[r²SCAN+rVV10] initially unpassivated, dimerized silicon (100) in the buckled p(2×2) structure, after adsorbing 3.4 hydrogen atoms per nm², removal of one surface atom as SiH2(g), 1.18 nm^2 surface supercell (remark: not checked against measurements; an upper bound): removal energy (at the easiest site found, with any ligands taken from the surface) = 6.58 eV
[ωB97X-D3(BJ)] gaseous SnCp(OH)⁺, doublet, cation of: (cyclopentadienyl)(hydroxo)tin: zero-point energy = 2.555 eV
[DFT-PBEsol] supported Pt_3 cluster on bare GaAs(110), lowest-energy structure found, surface reactions included (remark: the same calculation in r2SCAN+rVV10 missed its lab check; it reacts with the surface, and a lower structure may well be missing; the program warned about an electronic state): binding energy per atom against free atoms (positive if bound) = 6.19 eV
[PBE0-D3(BJ)/SMD//B3LYP-D4] H3O⁺-assisted cleavage of the Si–N bond of Si(NHSiH3)2(NH2)-NH2 (a Si3N4 model cluster) by HF in water, 3 additional explicit water molecules, 1 M preassociated etchant, alternative associative pathway, not the lowest path found (remark: this method missed its lab check; ωB97M-V's Si-N barriers are far below those from measured etch rates): Gibbs energy barrier at 25 °C (largest rise from the reactants or any minimum reached first) = 48.2 kJ/mol
[DFT-r2SCAN] interstitial C at the metastable form of the coincidence interface of Al3Sc(111) with N-terminated wurtzite AlN(000-1), one impurity atom per 1.16 nm², near-coincidence match of 4:13 surface cells, in-plane rotation 13.9°, misfit accommodated by straining AlN 3.2% and 3.2% (remark: not checked against measurements; an idealized interface, with no sites tried inside the AlN; the clean interface may be only metastable): segregation energy from an interstitial site in bulk Al3Sc (negative if bound) (most stable site) = -1.68 eV
[RPA+rSE@PBEsol//r²SCAN+rVV10] MoF6 on α-cristobalite SiO2(101) with 2.4 trimethylsiloxy and 2.4 OH groups per nm², not dissociated, surface concentration 0.61E14 cm-2 (remark: not checked against measurements; one of several forms of this termination): adsorption energy (negative if bound) = -0.45 eV
[optB88-vdW//rev-vdW-DF2] atomic Cl adsorbed on Si-terminated MnP-type RhSi(011) (axes b < a < c) (remark: the same calculation in rev-vdW-DF2 missed its lab check on binding energies): harmonic free energy of adsorption at 10 Pa (200 °C) = -2.66 eV, harmonic free energy of adsorption at 10 Pa (300 °C) = -2.46 eV, harmonic free energy of adsorption at 10 Pa (400 °C) = -2.26 eV
[r²SCAN+rVV10//rev-vdW-DF2] the reaction 3 MoO2Cl2(g) + 4 CO(g) → Mo(s) + 2 MoOCl3(g) + 4 CO2(g) (remark: this method missed its lab check, putting depositions too far uphill): electronic reaction energy = -2.97 eV, reaction free energy with each gas at 1 bar (200 °C) = -1.87 eV, reaction free energy with each gas at 1 bar (300 °C) = -1.69 eV, reaction free energy with each gas at 1 bar (400 °C) = -1.52 eV